Simulation summary

Ru₃Ir in Pmmn was studied in DFT (PBEsol), where its density of states within about 0.2 eV of the Fermi level equals 0.809 states/eV per atom. HfWS₂Te₂ in Cm was studied in rev-vdW-DF2, where its lattice constant a equals 6.026 Å, its lattice constant b equals 3.491 Å, its lattice constant c equals 13.28 Å, its density equals 8.102 g/cm³, its mean distance to the nearest neighbour equals 2.595 Å and its mean distance from W to its 6 nearest neighbours equals 2.609 Å. Within HISS, a neutral missing Ni atom in NiAgAl₃ in R3m (supercell of 35 atoms) is found to have a density of states within about 0.4 eV of the Fermi level of 0.331 states/eV per atom. The (010) surface of Fe3Si4 in C2/m (3.6 Å film) was studied in MS1, where its net magnetic moment equals 1.11 μB/atom. The (100) surface of BaMnRuP2 in I-4m2 (3.9 Å film) was studied in DFT (PBEsol), where its surface energy equals 1.43 J/m2. The (110) surface of Ba2ZnIn in Fm-3m (8.7 Å film) was studied in HSE06 hybrid DFT, where its work function equals 2.74 eV. Fr₂KYBr₆ in Fm3̄m was studied in HSE06 hybrid DFT, where its theoretical widest gap near the Fermi level equals 5.338 eV and its theoretical gap between filled and empty levels equals 5.338 eV. Within r2SCAN meta-GGA, the (100) surface of Ni2InSn2 in Pmmn (4.4 Å film) is found to have a work function of 4.43 eV. Within PET-OMAD-S (machine-learned potential), the (10-10) surface of BaRh2Sn in P63/mmc (7.9 Å film) is found to have a surface energy of 1.31 J/m2. A sheet of MoReS4 in Pm (2 layers) was studied in HSE06+D3(BJ) (remark: doubtful), where its ionization energy equals 5.18 eV. Neutral antisite Mn on the Zn sublattice in Zr₂MnZn in P4/mmm (supercell of 32 atoms) was studied in DFT (PBEsol), where its density of states within about 0.4 eV of the Fermi level equals 1.006 states/eV per atom. Neutral H at an interstitial site in La₃ScO in Pm3̄m (supercell of 35 atoms) was studied in r2SCAN meta-GGA, where its largest shift of a host atom equals 0.095 Å. ScZrInGa in P4mm was studied in PET-MAD-S 1.6 (machine-learned potential), where its lowest optical phonon at the zone centre (negative if imaginary) equals 94.80 cm⁻¹. Within r2SCAN+rVV10, a Sn₂Se₃(001) slab in Pnma (14.3 Å thin film) is found to have an ionization energy of 5.36 eV. a ScPdIn₂(110) slab in C2/m (4.5 Å thin film) was studied in HSE06 hybrid DFT, where its work function equals 3.96 eV. Within r2SCAN meta-GGA, the (100) surface of Pb5SSe3Te in I4mm (6.5 Å film) is found to have a surface energy of 0.42 J/m2. CrRh2 in Cmcm was studied in MACE-MPA-0 (machine-learned potential), where its shear modulus (Hill average) equals 115.9 GPa, its Young's modulus (Hill average) equals 297.7 GPa, its Poisson's ratio (Hill average) equals 0.285, its longitudinal speed of sound in a polycrystal equals 6.001 km/s, its transverse speed of sound in a polycrystal equals 3.292 km/s and its elastic Debye temperature equals 460.7 K. Sr8ZnAg in Cmmm was studied in vdW-DF3-opt1 (remark: doubtful: it includes the strain energy of another functional's geometry), where its energy of mixing from Sr4Zn and Sr4Ag in the I4/mmm structure equals 4.943 meV/atom. Fe substituting for V in SrV2O5 in Pmmn (1 in 8) was studied in DFT (PBEsol) (remark: doubtful: it relaxed to a cell whose proportions differ from the given one's by over 8%), where its net spin moment of the cell equals 3.132 μB and its largest spin moment on one atom equals 3.340 μB. Within r2SCAN meta-GGA, La4PAs3 in Cmmm is found to have a formation energy of -1.85 eV/atom. Within OFR2, a neutral Zn vacancy in WFe4Zn in F-43m (24-atom cell) is found to have a density of states within about 0.4 eV of the Fermi level of 0.745 states/eV per atom, a spin polarisation near the Fermi level of 6.31 %, a net spin moment of the cell of 25.4 μB and a largest spin moment on one atom of 1.908 μB. Within HSE06 hybrid DFT, a Ti₃Al(100) slab in I4/mmm (7.9 Å thin film) is found to have a theoretical band gap of 0.00 eV. When bulk Ti3Al (P63/mmc) is measured, the band gap is 0 eV (metallic, no gap). Within r2SCAN meta-GGA, a Ta-on-W substitution (site 1 of 2) in W₃O₈ in P2/c (1 out of 12) is found to have a substitution energy of -3.10 eV. a NaMg₂AlS₄(100) slab in I4̄2m (15.0 Å thin film) was studied in r2SCAN meta-GGA, where its electron affinity equals 3.53 eV.